Sr2WN3 (C2/c) was studied in DFT (r2SCAN), where its g(EF) equals 0.25 per eV per atom.